First-principles data

We ran a mean-field microkinetic model on optB88-vdW//rev-vdW-DF2 (worse than guessing on published processes) on thermal ALD of Mo on Mo(110) from Mo(PhEt)2, then H2 (doses: 10 Pa for 2 s then 100 Pa for 10 s, with 5 s purges, PhEt: ethylbenzene) (remark: this model missed its lab check; the model has no sink for the precursor's carbon, so any that stays limits growth; no growth of Mo, with solid C favoured; that may be false, as this functional puts deposition too far uphill) and found that its net Mo atom uptake per ALD cycle at 300 °C is 0.00 atoms/nm² and its net Mo atom uptake per ALD cycle at 400 °C is 0.018 atoms/nm².
We ran a mean-field microkinetic model on RPBE//rev-vdW-DF2 (worse than guessing on published processes) on thermal ALD of MoSi2 on Si-terminated tetragonal MoSi2(112) from Mo(PF3)6, then SiH4 (doses: 10 Pa for 2 s then 100 Pa for 10 s, with 5 s purges) (remark: this model missed its lab check; saturation is unsure, as dense layers rebuild the surface; no growth of MoSi2; that may be false, as this functional puts deposition too far uphill) and found that its net Mo atom uptake per ALD cycle at 100 °C is 0.00 atoms/nm², its net Si atom uptake per ALD cycle at 100 °C is 0.00 atoms/nm², its net Mo atom uptake per ALD cycle at 200 °C is 0.00 atoms/nm², its net Si atom uptake per ALD cycle at 200 °C is 0.00 atoms/nm², its net Mo atom uptake per ALD cycle at 300 °C is 0.00 atoms/nm² and its net Si atom uptake per ALD cycle at 300 °C is 0.00 atoms/nm².
We ran a mean-field microkinetic model on r2SCAN+rVV10//rev-vdW-DF2 (worse than guessing on published processes) on Mo3Si thermal ALD with alternating MoI4 and Si2H6 pulses, MoI4 first, on Si-terminated Mo3Si(110) (doses: 10 Pa for 2 s then 100 Pa for 10 s, with 5 s purges) (remark: this model missed its lab check; growth from the precursor alone may be false; some by-products' volatility is assumed; unlimited, CVD-like growth from an endless supply of gas, off the film's composition, with solid MoI2 favoured) and found that its net Mo atom uptake per ALD cycle at 400 °C is 340 atoms/nm² and its net Si atom uptake per ALD cycle at 400 °C is 690 atoms/nm².